DFT results

* α-cristobalite SiO$_2$(101) surface with 4.9 single silanol groups/nm², reaction O-Zr(C5H5)(OH)2* + H2O → O-Zr(OH)3* + CpH (co-reactant's ligand exchange; following O-H* + ZrCp(NMe2)3 → O-Zr(C5H5)(NMe2)2* + HNMe2 and then O-Zr(C5H5)(NMe2)2* + H2O → O-Zr(C5H5)(NMe2)(OH)* + HNMe2 and then O-Zr(C5H5)(NMe2)(OH)* + H2O → O-Zr(C5H5)(OH)2* + HNMe2; the grafted Zr is bonded to one O of the surface), simulation cell of area 1.63 nm²: HSE06-D3(BJ)//r2SCAN+rVV10 (remark: r2SCAN+rVV10 missed its lab check on barriers; a higher saddle may lie on the way; a lower path may exist) activation barrier (from the adsorbed state) 1.19 eV, transition-state energy (relative to the separated reactants) 0.49 eV, reverse barrier (from the adsorbed products) 0.60 eV, overall barrier (largest rise from any state to a later one, desorption included) 1.19 eV
* wurtzite-type AlN with lithium substituted on 8.33% and silicon on 16.7% of the cation sites, zero stress, single Al$_{36}$Si$_8$Li$_4$N$_{48}$ SQS, homogeneous polarization switching via the nonpolar h-BN-like phase: r2SCAN+rVV10 (remark: this method missed its lab check; real films switch at far lower fields) intrinsic coercive field from the path's steepest slope (forward) 35.3 MV/cm, intrinsic coercive field from the path's steepest slope (backward) 34.0 MV/cm
* bare MgO(100), F atom (in F5W; bonded to W; one of 2 alike) of the adsorbed product of the step WF6 → WF5* + F*, coverage 0.71 per nm²: r2SCAN+rVV10 (remark: the product may have lower forms) bond length F-W 1.87 Å, height above the adsorbate-free surface's top heavy atom 4.0 Å
* transition state 2 of the aqueous-phase Si(OSiH$_3$)F$_2$-OSiH$_3$ + H$_3$PO$_4$ reaction (Si–O scission, cluster model of SiO$_2$), 4 further explicit waters, etchant at 1 mol/L, associative path; at this point: H transfer: ωB97M-V/SMD//B3LYP-D4 Si-O Wiberg bond order (bond to the leaving group) 0.47, intrinsic atomic orbital charge on the central Si 1.97 e, intrinsic atomic orbital charge on the leaving O -0.90 e